Computed values

Compound, Space group, Method, Result
B2Lu2Na2O10Te, "P21/c, No. 14", r2SCAN, 5s-projected electron count per Te site in the occupied bands 0.7; occupied Te 5s band center relative to the valence band maximum -9.58 eV; 5p-projected electron count per Te site in the occupied bands 1.3; occupied Te 5p band center relative to the valence band maximum -5.56 eV; 2p-projected electron count per O site in the occupied bands 5.0; occupied O 2p band center relative to the valence band maximum -2.41 eV
Lu2Au2Sn, P42/mnm, r2SCAN, 5d-projected electron count per Lu site in the occupied bands 2.2; mean energy of the filled lutetium 5d states measured from the Fermi level -3.14 eV; 4f-projected electron count per Lu site in the occupied bands 14; mean energy of the filled lutetium 4f states measured from the Fermi level -5.44 eV; 5d-projected electron count per Au site in the occupied bands 9.5; mean energy of the filled gold 5d states measured from the Fermi level -5.49 eV
CCo2Sc2Si2, "C2/m, No. 12", r2SCAN, 2p-projected electron count per C site in the occupied bands 3.3; mean energy of the filled carbon 2p states measured from the Fermi level -4.59 eV
AgAl2MgZn, "I4mm, No. 107", r2SCAN, 4d-projected electron count per Ag site in the occupied bands 9.8; mean energy of the filled silver 4d states measured from the Fermi level -5.64 eV; 3d-projected electron count per Zn site in the occupied bands 9.9; mean energy of the filled zinc 3d states measured from the Fermi level -7.65 eV; 3p-projected electron count per Al site in the occupied bands 2.6; mean energy of the filled aluminum 3p states measured from the Fermi level -3.56 eV
Cl6GaHfIn, "P312, No. 149", r²SCAN+rVV10, 5s-projected electron count per In site in the occupied bands 1.9; occupied In 5s band center relative to the valence band maximum -1.93 eV; 5p-projected electron count per In site in the occupied bands 0.7; 4s-projected electron count per Ga site in the occupied bands 2.0; occupied Ga 4s band center relative to the valence band maximum -2.51 eV; 4p-projected electron count per Ga site in the occupied bands 0.8
S6Se2V5, "C2/m, No. 12", r2SCAN, 3d-projected electron count per V site in the occupied bands 3.7; occupied V 3d band center relative to the valence band maximum -2.30 eV; 4p-projected electron count per Se site in the occupied bands 4.6; occupied Se 4p band center relative to the valence band maximum -3.00 eV; 3p-projected electron count per S site in the occupied bands 4.6; occupied S 3p band center relative to the valence band maximum -3.68 eV
TiRhSn, P63/mmc, r2SCAN, 5p-projected electron count per Sn site in the occupied bands 2.9; mean energy of the filled tin 5p states measured from the Fermi level -3.73 eV
GaInMgS4, "Imma, No. 74", r2SCAN, 3p-projected electron count per S site in the occupied bands 4.9; occupied S 3p band center relative to the valence band maximum -2.06 eV
BaCa2Sr, "Cm, No. 8", r2SCAN, 5p-projected electron count per Ba site in the occupied bands 6.0; mean energy of the filled barium 5p states measured from the Fermi level -14.52 eV
cesium sodium hexacyanoferrate(III), "P21/c, No. 14", r2SCAN, 2p-projected electron count per N site in the occupied bands 3.6; occupied N 2p band center relative to the valence band maximum -2.74 eV
B5Ir2RhW2, "Imm2, No. 44", r2SCAN, 5d-projected electron count per W site in the occupied bands 4.8; mean energy of the filled tungsten 5d states measured from the Fermi level -3.97 eV; 4d-projected electron count per Rh site in the occupied bands 8.2; mean energy of the filled rhodium 4d states measured from the Fermi level -3.52 eV; 5d-projected electron count per Ir site in the occupied bands 7.7; mean energy of the filled iridium 5d states measured from the Fermi level -4.16 eV
BiF8Hg2K, "Pmmm, No. 47", r2SCAN, 3p-projected electron count per K site in the occupied bands 6.0; occupied K 3p band center relative to the valence band maximum -9.36 eV; 6s-projected electron count per Bi site in the occupied bands 1.9; occupied Bi 6s band center relative to the valence band maximum -7.15 eV; 6p-projected electron count per Bi site in the occupied bands 0.9; occupied Bi 6p band center relative to the valence band maximum -3.84 eV
C6H2ClN3O6, "P21/c, No. 14", r²SCAN+rVV10, 2p-projected electron count per N site in the occupied bands 1.9; occupied N 2p band center relative to the valence band maximum -7.09 eV; 3p-projected electron count per Cl site in the occupied bands 5.0; occupied Cl 3p band center relative to the valence band maximum -2.53 eV
CoHfNi2, "P4/mmm, No. 123", r2SCAN, 5d-projected electron count per Hf site in the occupied bands 3.3; mean energy of the filled hafnium 5d states measured from the Fermi level -3.22 eV; 3d-projected electron count per Co site in the occupied bands 7.9; mean energy of the filled cobalt 3d states measured from the Fermi level -1.88 eV; 3d-projected electron count per Ni site in the occupied bands 8.8; mean energy of the filled nickel 3d states measured from the Fermi level -2.27 eV
Cu4Ge3La2Zn, "P-4m2, No. 115", r2SCAN, 5d-projected electron count per La site in the occupied bands 2.4; mean energy of the filled lanthanum 5d states measured from the Fermi level -2.48 eV; 4f-projected electron count per La site in the occupied bands 0.2; mean energy of the filled lanthanum 4f states measured from the Fermi level -1.86 eV; 3d-projected electron count per Cu site in the occupied bands 9.7; mean energy of the filled copper 3d states measured from the Fermi level -3.33 eV
GePmS4Tl, "P21/m, No. 11", r²SCAN+rVV10, 6s-projected electron count per Tl site in the occupied bands 1.9; occupied Tl 6s band center relative to the valence band maximum -3.73 eV; 6p-projected electron count per Tl site in the occupied bands 0.8; 5d-projected electron count per Pm site in the occupied bands 1.7; 4s-projected electron count per Ge site in the occupied bands 1.1; occupied Ge 4s band center relative to the valence band maximum -9.92 eV